DFT (r2SCAN) gives an H atom (of a hydroxyl; nearest O at 1.003 and 1.63 Å; its O has Ga at 1.95 Å (which has 4 O), Zn at 2.00 Å (5 O), Zn at 2.22 Å (4 O)) at interstitial H (charge +1; as a hydroxyl; nearest metals Ga at 2.3 Å, Zn at 2.4 Å, Zn at 2.5 Å, Zn at 2.7 Å and Ga at 2.9 Å) in amorphous In-Ga-Zn oxide (In:Ga:Zn = 1:3:2) (remark: such values missed their lab check, which had only other elements; a learned potential made the glass; includes a lasting rearrangement of the glass) a quadrupole coupling C_Q of ²H of 0.188 MHz and a field-gradient asymmetry η of 0.05.

LAK on r2SCAN geometries gives an H atom (neighbours Zn at 1.81 Å (which has 3 O), In at 1.85 Å (4 O); nearest O at 2.52 and 2.64 Å) at interstitial H (charge -1; as H on metal; nearest metals Zn at 1.8 Å, In at 1.9 Å, Zn at 2.3 Å, Zn at 2.9 Å and In at 3.5 Å) in indium zinc oxide (amorphous, 2 In per 1 Zn) (remark: such values missed their lab check, which had only other elements; a learned potential made the glass; usually not the lowest form at this charge) a quadrupole coupling C_Q of ²H of 0.061 MHz and a field-gradient asymmetry η of 0.23.

HSE06 on r2SCAN geometries predicts that an H atom (neighbours Zn at 1.68 Å (which has 3 O), Zn at 1.90 Å (3 O), Zn at 2.09 Å (4 O); nearest O at 2.65 and 2.95 Å) at an O vacancy holding one H (charge +1; as H on metal; the missing O was bonded to 1 Ga and 3 Zn; nearest metals Zn at 1.7 Å, Zn at 2.1 Å, Zn at 2.2 Å, Ga at 3.0 Å and Zn at 3.4 Å) in amorphous Ga-Zn oxide (Ga:Zn = 1:5) (remark: such values missed their lab check, which had only other elements; a learned potential made the glass) has a quadrupole coupling C_Q of ²H of 0.055 MHz and a field-gradient asymmetry η of 0.30.

DFT (r2SCAN) gives an H atom (neighbours Ga at 1.72 Å (which has 4 O), In at 1.90 Å (4 O); nearest O at 2.52 and 2.53 Å) at interstitial H (charge -1; as H on metal; nearest metals Ga at 1.7 Å, In at 1.9 Å, In at 2.9 Å, In at 3.2 Å and Ga at 3.6 Å) in indium gallium oxide (amorphous, 2 In per 1 Ga) (remark: such values missed their lab check, which had only other elements; a learned potential made the glass; usually not the lowest form at this charge) a quadrupole coupling C_Q of ²H of 0.063 MHz and a field-gradient asymmetry η of 0.28.